DFT results

r2SCAN+rVV10 predicts that CsCu2Mn3Te6 [C2/m, #12] has a DOS at E_F of 0.38 per eV per atom.

DFT (r2SCAN) predicts that Sc2Pd2Ge3 [Cmcm, #63] has a DOS at E_F of 0.51 per eV per atom.

DFT (r2SCAN) gives Sr5Rh2Ag2 [Cmce, #64] a DOS at E_F of 0.51 per eV per atom.

DFT (r2SCAN) gives Ca2PtAl3 [P63/mmc, #194] a DOS at E_F of 0.39 per eV per atom.

DFT (r2SCAN) gives Ca3Au4 [R-3, #148] a DOS at E_F of 0.37 per eV per atom.

DFT (r2SCAN) gives Ba2Pt4CuSb3 [P-4m2, #115] a DOS at E_F of 0.42 per eV per atom.

DFT (r2SCAN) predicts that Ca3RuO6 [P21/c, #14] has a DOS at E_F of 0.38 per eV per atom.

r2SCAN+rVV10 gives La5Co2Te2 [Cmcm, #63] a DOS at E_F of 0.61 per eV per atom.

DFT (r2SCAN) gives K3Ag2MgF9 [P4/mmm, #123] a DOS at E_F of 0.21 per eV per atom.

DFT (r2SCAN) gives Ni2CoGe [P4/mmm, #123] a DOS at E_F of 0.40 per eV per atom.

DFT (r2SCAN) predicts that Sr2Pt3CuZn4 [P-4m2, #115] has a DOS at E_F of 0.35 per eV per atom.

DFT (r2SCAN) gives Ni4Rh5 [I4/mmm, #139] a DOS at E_F of 0.96 per eV per atom.

DFT (r2SCAN) gives Sr2PtAu [P4/mmm] a DOS at E_F of 0.46 per eV per atom.

r2SCAN+rVV10 predicts that Fr2TlAgI6 [Fm-3m, #225] has a DOS at E_F of 0.28 per eV per atom.

DFT (r2SCAN) gives VRh2Cu [P4/mmm, #123] a DOS at E_F of 0.50 per eV per atom.

DFT (r2SCAN) predicts that Ta4Co4Si7 [I4/mmm, #139] has a DOS at E_F of 0.43 per eV per atom.

DFT (r2SCAN) predicts that Mo2Al8Si [C2/m] has a DOS at E_F of 0.35 per eV per atom.

DFT (r2SCAN) gives Ca3Ni7C2 [R-3m] a DOS at E_F of 0.31 per eV per atom.

DFT (r2SCAN) gives D023 ZrAl3 [I4/mmm, #139] a DOS at E_F of 0.24 per eV per atom.

DFT (r2SCAN) gives SrNiGa4 [Cmcm, #63] a DOS at E_F of 0.32 per eV per atom.

DFT (r2SCAN) gives Y2Co2Ag [P4/mbm, #127] a DOS at E_F of 0.63 per eV per atom.

DFT (r2SCAN) gives Fe2Pd2Au [C2/m, #12] a DOS at E_F of 0.50 per eV per atom.

DFT (r2SCAN) gives La10Si8N3 [P-62m, #189] a DOS at E_F of 0.28 per eV per atom.

DFT (r2SCAN) predicts that Cu2Sn3 [P63/mmc, #194] has a DOS at E_F of 0.39 per eV per atom.

DFT (r2SCAN) predicts that TaFe2B [Cmcm, #63] has a DOS at E_F of 0.55 per eV per atom.

DFT (r2SCAN) gives Sr2Au4ZnIn3 [P-4m2, #115] a DOS at E_F of 0.48 per eV per atom.

DFT (r2SCAN) predicts that Hf3ZnGa3 [C2/m, #12] has a DOS at E_F of 0.40 per eV per atom.

DFT (r2SCAN) predicts that Ca2Pd6Bi [C2/m] has a DOS at E_F of 0.48 per eV per atom.

DFT (r2SCAN) gives Y2Pt4Zn3Ga [P-4m2, #115] a DOS at E_F of 0.46 per eV per atom.

DFT (r2SCAN) predicts that Mn2Co4GaGe [R-3m, #166] has a DOS at E_F of 0.44 per eV per atom.

DFT (r2SCAN) predicts that Mg2NiAu8 [Immm, #71] has a DOS at E_F of 0.36 per eV per atom.

DFT (r2SCAN) gives Cu2NiGaS4 [I-42m, #121] a DOS at E_F of 0.37 per eV per atom.